Within r2SCAN+rVV10, the reaction N-H* + AlMe3 → N-AlMe2* + CH4 (first ligand exchange) on β-Si<sub>3</sub>N<sub>4</sub> (0001) surface with NH<sub>2</sub> and NH densities of 6.0 and 6.0 nm⁻², respectively (1.50 nm² surface cell) is found to have a Bader charge of the reacting N atom at the transition state of -1.89 e, a Bader charge of the reacting H atom at the transition state of 0.34 e, a Bader charge of the reacting Al atom at the transition state of 2.42 e and a Bader charge of the reacting C atom at the transition state of -0.56 e.